Computed values

We ran r2SCAN on the (001) face of BaVO<sub>3</sub>Cl (Pnma) (O termination above BaO<sub>2</sub>) and found that its surface energy is 0.33 J/m². When interstitial Zn (Zn<sub>i</sub>) in hexagonal zinc(II) selenide (in the growth that favours it most) is calculated with r2SCAN with HSE06 band edges (remark: further charges may be stable), the formation energy with Fermi level in mid gap is 2.08 eV. When Mg-site Ce (Ce<sub>Mg</sub>) in wolframite-type magnesium tungsten oxide (in the growth that favours it most) is calculated with r2SCAN with HSE06 band edges (remark: further charges may be stable), the formation energy with Fermi level in mid gap is -0.43 eV. We ran r2SCAN+rVV10 on the (001) face of CCPS (CuCrP<sub>2</sub>S<sub>6</sub>) (P2<sub>1</sub>/c) (6 S termination above Cu) and found that its calculated gap at face is 1.47 eV.